Simulation summary

| crystal | space group | case | theory | remark | result |
|---|---|---|---|---|---|
| Pd$_6$ScTi | P4/mmm | neutral palladium monovacancy (next to 8 Pd and 4 Ti), 32-atom cell, from the pure elements | DFT-PBEsol | - | formation energy 2.16 eV |
| Fe$_7$Ir | I4/mmm | - | MACE-MPA-0 (machine-learned potential) | - | elastic constant C44 123.7 GPa; Poisson's ratio (Hill average) 0.309; longitudinal speed of sound in a polycrystal 5.654 km/s; transverse speed of sound in a polycrystal 2.975 km/s; elastic Debye temperature 428.1 K |
| La4GeAs2 | I-42d | Si substituting for Ge, 1 in 4 | HSE12 | - | density of states within about 0.4 eV of the Fermi level 0.686 states/eV per atom |
| ZrSnSe4 | Imm2 | - | vdW-DF2 | - | volume 30.2 Å³/atom |
| ordered RbCuS$_{0.5}$Te$_{0.5}$ | Amm2 | nitrogen at the sulfur position, 1 in 6 | DFT-r2SCAN | doubtful | calculated widest gap near the Fermi level 0.835 eV |
| Bi$_2$Br$_2$Ca$_2$SeTe$_3$ | Cm | - | DFT-PBEsol | - | energy of mixing from CaBiSe2Br and CaBiTe2Br in the C2/m structure 1.470 meV/atom; hole mass (harmonic mean over directions) 4.384 m_e |
| PtNi2Cu3 | R-3m | (0001) surface, 6.3 Å film | DFT-r2SCAN | doubtful | spin polarisation near the Fermi level -48.92 % |
| Ag$_{16}$Bi$_3$Ca$_4$Sb | P$\bar{4}$3m | - | DFT-HSE06 | doubtful | density of states within about 0.4 eV of the Fermi level 0.314 states/eV per atom |
| Hf$_5$Pt$_3$ | I4/mcm | neutral hafnium monovacancy (15-fold site), 32-atom cell, Hf-rich | r2SCAN+SOC | doubtful: it includes the strain energy of another functional's geometry | formation energy 2.81 eV |
| PdSbSr | I4$_1$md | sodium at the strontium position, 1 in 10 | DFT-HSE06 | - | substitution energy 2.00 eV |
| O$_3$Pb$_2$ | R$\bar{3}$ | - | DFT (LDA) | - | calculated band gap 1.10 eV |
| (11$\bar{2}$0)-oriented CuMgP surface | P6$_3$mc | 9.9 Å film | vdW-DF2 | doubtful: it includes the strain energy of another functional's geometry | surface energy 0.37 J/m2 |
| Co$_5$Ga$_2$Mn | I4/mmm | - | PBEsol+DMFT | - | largest lasting moment of a d shell in the paramagnet 3.224 μB; largest instantaneous moment of a d shell 3.461 μB |
| Ga$_4$PdSc | P2$_1$/m | neutral palladium monovacancy, 24-atom cell | DFT-PBEsol | - | density of states within about 0.4 eV of the Fermi level 0.348 states/eV per atom |
| (110)-oriented AgTi$_2$Zr$_3$ surface | P4/mmm | 6.5 Å film | DFT-r2SCAN | - | mean distance to the nearest neighbour 2.915 Å; distance between the film's outermost nuclei 4.392 Å; shortest distance between two atoms 2.830 Å |
| As$_7$Ga$_2$In$_5$ | R3m | neutral arsenic monovacancy (site 3 of 7), 42-atom cell | r2SCAN0 | doubtful | calculated widest gap near the Fermi level 0.231 eV; calculated gap between filled and empty levels 0.000 eV; net spin moment of the cell 0.500 μB; largest spin moment on one atom 0.086 μB |
| CuSr$_2$ | C2/m | - | r2SCAN+D3(BJ)-ATM | - | volume 37.7 Å³/atom |
| Fe2PtNi | I4/mmm | - | DFT-HSE06 | - | density of states within about 0.2 eV of the Fermi level 0.432 states/eV per atom; spin polarisation near the Fermi level -56.83 %; largest spin moment on one atom 3.347 μB |
| NbReS$_2$Te$_2$ | Imm2 | neutral tellurium monovacancy (next to 2 Nb and 1 Re), 36-atom cell, from the pure elements | PET-OMat-S (machine-learned potential) | - | formation energy 1.77 eV |
| (10$\bar{1}$0)-oriented AlCTa$_2$ MAX phase surface | - | 5.3 Å film | HSEsol+SOC | doubtful: it includes the strain energy of another functional's geometry | surface energy 3.14 J/m2 |
| (100)-oriented P$_2$Pd$_8$Sb surface | C2/m | 3.5 Å film | DFT-HSE06 | - | calculated band gap 0.00 eV |
| CCrNW | P3m1 | - | MACE-MPA-0 (machine-learned potential) | - | formation energy -0.14 eV/atom |
| Nb$_2$Pt$_3$S$_8$Se$_2$ | P$\bar{3}$m1 | neutral platinum monovacancy (next to 6 Se), 45-atom cell, from the pure elements | SevenNet-0 (machine-learned potential) | doubtful: it includes the strain energy of another functional's geometry | formation energy 2.25 eV |
| AgAuPt$_8$ | P2/m | - | DFT-r2SCAN | - | transverse speed of sound in a polycrystal 1.648 km/s; elastic Debye temperature 222.0 K |